Simulation summary

Mg2SiO4 (magnesium orthosilicate) (Cmc2_1, no. 36), under 20 GPa | DFT-PBEsol | ε_s 11.4; vs experiment: Mg2SiO4 (forsterite, Pnma) at ambient pressure: static permittivity = 6.2 (at 1 MHz)
TaCr2Mn (F-43m, no. 216), under biaxial strain of -1.2% in the (111) plane | DFT-HSE06 | average DOS within approximately ±0.2 eV of the Fermi level 0.297 states/eV per atom | avg. Fermi velocity v_F 3.073 10⁵ m/s | E(ε) − E(0) 3.474 meV per atom | average of the two in-plane principal stresses (tension taken as positive) -3.956 GPa
TiCuZnGe (Pmmm, no. 47) | DFT-r2SCAN | formation energy per atom -0.32 eV atom⁻¹
Ta3WCo2 (Fmm2, no. 42), under biaxial strain of -0.75% in the (001) plane | MACE-MPA-0 (machine-learned potential) | lowest optical phonon frequency at Γ (imaginary shown as negative) 90.22 1/cm
C15 NbCr2 (Fd-3m, no. 227), +1.6% strain along the [001] axis, no transverse cell relaxation | PET-OMat-S (machine-learned potential) | lowest optical phonon frequency at Γ (imaginary shown as negative) 183.1 1/cm
BeZn3S3Se (R3m) | DFT-PBEsol | bulk modulus B 79 GPa
Sb2Ga2S5Se (C2, no. 5) | DFT (LDA) | volume 23.7 Å³ per atom
TiMoInC (P6_3mc, no. 186) | TM | average DOS within approximately ±0.2 eV of the Fermi level 0.404 states/eV per atom
YNbGe (P4/nmm) | DFT-r2SCAN | lowest optical phonon frequency at Γ (imaginary shown as negative) 111.1 1/cm
Ba2MnO3 (Immm) | DFT (LDA) | net magnetic moment μ 0.57 Bohr magnetons per atom
Ti3CrN4 (Pm-3m, no. 221) | DFT-r2SCAN | average DOS within approximately ±0.4 eV of the Fermi level 0.389 states/eV per atom | electron spin polarization in an energy window around E_F -3.27 % | max. Γ phonon freq. (computed cell) 573.8 1/cm
SrBiAs (Cmcm) | DFT-HSE06 (remark: doubtful: it includes the strain energy of another functional's geometry) | formation energy per atom -0.73 eV atom⁻¹
Tl2CdGeS4 (I-42m, no. 121) | PET-MAD-S 1.6 (machine-learned potential) | formation energy per atom -0.61 eV atom⁻¹
NaCdTeI (R3m, no. 160) | SCAN (remark: doubtful: it includes the strain energy of another functional's geometry) | formation energy per atom -0.89 eV atom⁻¹
Ca3SnF2 (Cmcm, no. 63) | PBE0 | calculated minimum vertical band gap 2.105 eV
WZr3C4 (Amm2, no. 38) | DFT-HSE06 | average DOS within approximately ±0.2 eV of the Fermi level 0.356 states/eV per atom
Sr2TiSnO6 (C2/m, no. 12) | SOGGA | formation energy per atom -2.76 eV atom⁻¹
vacancy-ordered double perovskite cesium hexachloroplumbate(IV) (Fm-3m, no. 225) | DFT-r2SCAN | formation energy per atom -1.60 eV atom⁻¹
CsBaSb (P4/nmm, no. 129) | DFT (LDA) | formation energy per atom -0.80 eV atom⁻¹
HfRuRhGa (F-43m, no. 216) | PET-OMat-S (machine-learned potential) | lowest optical phonon frequency at Γ (imaginary shown as negative) 166.1 1/cm
rocksalt scandium monoselenide, under biaxial strain of -2% in the (001) plane | GW (G₀W₀@PBEsol) | calculated electronic band gap 0.00 eV
IrRh2Ga3 (P4/mmm, no. 123) | DFT-r2SCAN | intrinsic resistivity at 300 K 14.7 μΩ·cm
Au3Cu5 (Cmmm, no. 65) | DFT-r2SCAN | formation energy per atom -0.04 eV atom⁻¹
PtSnSeS2 (C2/m, no. 12), under biaxial strain of -1.5% in the (010) plane | DFT-HSE06 | calculated minimum vertical band gap 2.018 eV
Mg2HfTiO6 (R3), +0.75% uniaxial strain along [0001] | HSE06+BSE | E_b^exc of the direct-exciton ground state 1.193 eV | spectral position of the lowest-energy bright exciton 4.417 eV | refractive index at λ = 589 nm from the Bethe–Salpeter equation 2.182
CsAgCl2 (P4/nmm, no. 129) | LDA+SOC (remark: doubtful: it includes the strain energy of another functional's geometry) | formation energy per atom -1.34 eV atom⁻¹
Ba2AuN (R3m) | DFT-r2SCAN | electron effective mass 0.44 m₀
NiPt (R-3m) | CHGNet 0.3.0 (machine-learned potential) | lowest optical phonon frequency at Γ (imaginary shown as negative) -35.67 1/cm
Mn4HgSeTe4 (I-4), on the lattice of Cd4HgSeTe4 | MS0 | largest local magnetic moment (spin contribution) 4.526 Bohr magnetons
Mg3Zn3GeSe8 (C2/m, no. 12) | DFT (LDA) | volume 20.1 Å³ per atom
Fe2Co (P-3m1), +3% biaxial strain in the (0001) plane | DFT (LDA) | net magnetic moment μ 2.29 Bohr magnetons per atom
CaTiN2 (R-3m, no. 166) | DFT-PBEsol (remark: without LO-TO splitting) | ω_max(Γ) 645 1/cm